According to optB88-vdW//rev-vdW-DF2, Ru(CH3CH)(a) → Ru(a) + CH3CH(a) on the (10-15) face of ruthenium (remark: the same calculation in rev-vdW-DF2 missed its lab check) has a transition-state energy relative to the adsorbed reactant of 0.67 eV.

According to rev-vdW-DF2, gaseous Cu3(C5HF6N2)3 in the saturated vapor over solid Cu3(C5HF6N2)3 (C5HF6N2 has SMILES FC(F)(F)c1cc(C(F)(F)F)[n-]n1) (molecular crystal, space group P-1, 2 formula units per primitive cell) (remark: this method missed its lab check on differences between like compounds; melting and decomposition are ignored; this method overstates metal-organics' vapor pressures, on average over tenfold; a very soft mode may overstate the entropy and pressure; this functional's sublimation energies depend on the pseudopotentials) has a y_i at T_sat(1 Torr) of 1.